Computed values

r²SCAN gives the palladium indium germanide PdInGe (space group F-43m) a mean Bader charge (Pd) of -0.73 e, a mean Bader charge (In) of 0.70 e and a mean Bader charge (Ge) of 0.03 e.

r²SCAN gives intermetallic Sr4ZnGa2 (space group I4/mmm) a volume of 33.4 Å³ per atom.

r²SCAN predicts that the neodymium manganese gallium sulfide Nd3MnGaS7 (space group P63) has a distance to the next valence band of its spin of 0.00 eV.

r²SCAN gives the cesium zinc fluoride Cs3ZnF6 (space group C2/m) a magnetic moment of 0.10 μB per atom.

r²SCAN gives Y6Sn2ON (space group Fm-3m) a plasma frequency of 3.73 eV, a rms Fermi velocity of 4.20 ×10⁵ m/s and a resistivity times mean free path of 15.9 ×10⁻¹⁶ Ω m².

r2SCAN+U gives Cr(SeO3)2 (space group P21/c) an elastic constant (C46) of 8.2 GPa.

r²SCAN predicts that BaCuScS3 (space group Cmcm) has an energy above hull of 0.0 meV/atom, a cohesive energy of 5.03 eV/atom and a density of 4.43 g/cm³.

r2SCAN+rVV10 predicts that Na4La3AcSe8 (space group R-3m) has an electrons per atom (filled shells, La 5d) of 1.8, an electrons per atom (filled shells, La 4f) of 0.2, a band centre from the valence band top (filled shells, La 4f) of -0.70 eV, an electrons per atom (filled shells, Ac 6d) of 1.9, an electrons per atom (filled shells, Ac 5f) of 0.5 and a band centre from the valence band top (filled shells, Ac 5f) of -1.94 eV.

r²SCAN gives intermetallic Rh2Ir2Cu (space group P-3m1) an interband ε2 (0.5 eV) of 149, an interband ε2 (0.75 eV) of 110, an interband ε2 (1 eV) of 87, an interband ε2 (1.25 eV) of 63, an interband ε2 (1.5 eV) of 41 and an interband ε2 (2 eV) of 28.

r²SCAN gives ordered Sc3SiSe1.5S0.5 (space group C2/m) a nearest neighbours (Sc–Si) of 2.61 Å, a nearest neighbours (Sc–S) of 2.66 Å and a nearest neighbours (Sc–Se) of 2.75 Å.

r2SCAN+rVV10 predicts that the thallium strontium samarium bromide TlSrSmBr6 (space group P-31c) has a formation energy of -1.94 eV per atom.

HSE06 predicts that the barium strontium cadmium arsenide BaSrCdAs2 (space group Cmc21) has a theoretical least direct gap of 1.25 eV and a theoretical band gap with spin-orbit coupling of 1.20 eV.